First-principles data

Task: estimate the WC result for the (11-20) surface of Ta4SnC2P [P-6m2] (8.1 Å film) (remark: doubtful: it includes the strain energy of another functional's geometry).
Answer: γ_surf 2.66 J/m2

Q: What does r2SCAN+SOC give for a (11-20) slab of Ca2Mg6Y [P6/mmm, No. 191] (slab thickness = 13.6 Å) (remark: doubtful: it includes the strain energy of another functional's geometry)?
A: The γ_surf is 0.89 J/m2.

Q: What does GGA-PBEsol give for a (100) slab of BaCu2Si [Pmmn, No. 59] (slab thickness = 4.2 Å)?
A: The γ_surf is 1.01 J/m2.

Task: estimate the GGA-PBEsol result for the (100) surface of W2IrRh [I4/mmm] (3.9 Å film).
Answer: γ_surf 3.38 J/m2

Q: What does HISS+SOC give for a (110) slab of MgTaPt2 [P4/mmm, No. 123] (slab thickness = 8.1 Å) (remark: doubtful: it includes the strain energy of another functional's geometry)?
A: The γ_surf is 2.21 J/m2.

Q: What does GGA-PBEsol give for a (100) slab of Y4ZnGa3 [Imm2, No. 44] (slab thickness = 4.0 Å)?
A: The γ_surf is 1.29 J/m2.

Task: estimate the HISS result for the (100) surface of MgZnO2 [P4/nmm] (7.5 Å film) (remark: doubtful: it includes the strain energy of another functional's geometry).
Answer: γ_surf 2.13 J/m2

Task: estimate the MS-B86bl result for the (100) surface of CuZrP2 [P4/nmm] (3.6 Å film) (remark: doubtful: it includes the strain energy of another functional's geometry).
Answer: γ_surf 1.26 J/m2

Q: What does EAM (force field) give for a (11-20) slab of Co2NiCu3 [P3m1, No. 156] (slab thickness = 3.7 Å)?
A: The γ_surf is 1.97 J/m2.

Q: What does r2SCAN meta-GGA give for the (101) surface of LaSc5Zn4 [P4/mmm] (6.5 Å film)?
A: The γ_surf is 1.43 J/m2.

Task: estimate the HSE03 result for a (001) slab of YIrGa [Pnma, No. 62] (slab thickness = 7.7 Å) (remark: doubtful: it includes the strain energy of another functional's geometry).
Answer: γ_surf 1.55 J/m2

Q: What does r2SCAN meta-GGA give for a (010) slab of SrMn2F6 [C2/m, No. 12] (slab thickness = 4.1 Å) (remark: not the ground state)?
A: The γ_surf is 0.44 J/m2.

Q: What does WC give for a (001) slab of rock-salt PbPo (slab thickness = 16.4 Å) (remark: doubtful: it includes the strain energy of another functional's geometry)?
A: The γ_surf is 0.23 J/m2.

Task: estimate the r2SCAN meta-GGA result for a (0001) slab of ZrZn3 [P6_3/mmc, No. 194] (slab thickness = 8.6 Å).
Answer: γ_surf 1.55 J/m2

Q: What does HSE06 hybrid DFT give for a (100) slab of HfFe4Ge2 [P4_2/mnm, No. 136] (slab thickness = 10.4 Å) (remark: doubtful: it includes the strain energy of another functional's geometry)?
A: The γ_surf is 1.52 J/m2.

Task: estimate the r2SCAN meta-GGA result for a (110) slab of CaScAuTe3 [P2_1/m, No. 11] (slab thickness = 10.9 Å) (remark: doubtful: it includes the strain energy of another functional's geometry).
Answer: γ_surf 0.44 J/m2

Q: What does vdW-DF give for a (110) slab of Mg2ScZn [P4mm, No. 99] (slab thickness = 13.3 Å) (remark: doubtful: it includes the strain energy of another functional's geometry)?
A: The γ_surf is 0.98 J/m2.

Q: What does GGA-PBEsol give for a (100) slab of Cu2InAlS4 [I-42m, No. 121] (slab thickness = 8.1 Å)?
A: The γ_surf is 0.90 J/m2.

Q: What does vdW-DF-cx give for a (001) slab of ScAgSe2 [P2_12_12_1, No. 19] (slab thickness = 19.6 Å) (remark: doubtful: it includes the strain energy of another functional's geometry)?
A: The γ_surf is 0.68 J/m2.

Q: What does SevenNet-0 (machine-learned potential) give for a (11-20) slab of Ba2NiZn [R3m, No. 160] (slab thickness = 6.5 Å)?
A: The γ_surf is 0.36 J/m2.

Q: What does DFT-LDA give for a (110) slab of Ni5Si2 [Cccm, No. 66] (slab thickness = 10.0 Å) (remark: doubtful: it includes the strain energy of another functional's geometry)?
A: The γ_surf is 2.27 J/m2.

Q: What does MACE-MPA-0 (machine-learned potential) give for a (0001) slab of MgMn2F6 [R-3, No. 148] (slab thickness = 15.2 Å) (remark: doubtful: the cell's symmetry or starting geometry may have kept it from a lower structure)?
A: The γ_surf is 0.58 J/m2.

Q: What does r2SCAN meta-GGA give for a (010) slab of MgCd2ZnO4 [C2/m, No. 12] (slab thickness = 6.3 Å)?
A: The γ_surf is 1.54 J/m2.

Q: What does r2SCAN meta-GGA give for the (010) surface of Cd2SeTe [Cm] (4.5 Å film)?
A: The γ_surf is 0.24 J/m2.